Calculated properties

compound, symmetry, system, theory, remark, result
NdBi11SbOSe7, Cm, (001) surface, r²SCAN, "on the Se side of (001), O next to Nd, H to Nd and O", barrier to splitting adsorbed H2O in r2SCAN 0.23 eV; transition-state energy for splitting H2O in r2SCAN -0.71 eV
orthorhombic GdPSe, Pnma, -, r²SCAN, -, net moment 0.00 μB per atom
rhombohedral ScHf₆Pt₇Ge₇, R3, -, r²SCAN, -, shear modulus 50 GPa; Young's modulus 136 GPa
orthorhombic OsGaAl, Fdd2, -, r²SCAN, -, net moment 0.00 μB per atom
trigonal Ta₂Au₂C, P3̄m1, -, r²SCAN, -, density 16.50 g/cm³; energy above competing phases 17 meV/atom; cohesive energy 6.44 eV/atom; states at Fermi level 0.44 per eV per atom
monoclinic Zn₂Sn₂AsP₃, C2, -, HSE06, -, energy of formation -0.26 eV per atom
V6O11F, Amm2, -, r²SCAN, -, shear modulus 106 GPa; Young's modulus 272 GPa
hexagonal W₃OsC₂, P6̄m2, (101̄0)-oriented surface, r²SCAN, -, surface energy 3.39 J/m²
HgCdF4, P4/mmm, (201) surface, r²SCAN+rVV10, -, surface energy 0.66 J/m²
Ca2AsI, R-3m, (0001) surface, r²SCAN, may be polar, surface energy 0.83 J/m²
SbAs3Se6, P21/m, -, HSE06, -, computed band gap 0.94 eV
monoclinic GaCrO₄, C2/m, -, r²SCAN, -, shear modulus 29 GPa; Young's modulus 76 GPa
Ta3AuC2, P-3m1, -, PBEsol, -, net moment 0.00 μB per atom
orthorhombic Sc₂Ti₃Ge₄, Pnma, -, r²SCAN, -, largest atomic moment 0.64 μB; magnetisation 0.16 T; size of the spin polarisation at Fermi level 4 %; lead of parallel spins over the best other order 10 meV per magnetic atom
tetragonal IrCuGa₂, P4/mmm, (102)-oriented surface, r²SCAN, -, work function 4.69 eV
hexagonal Ti₂W₂AlC₃, P6̄m2, -, r²SCAN, -, density 9.44 g/cm³; energy above competing phases 38 meV/atom; cohesive energy 7.02 eV/atom; states at Fermi level 0.33 per eV per atom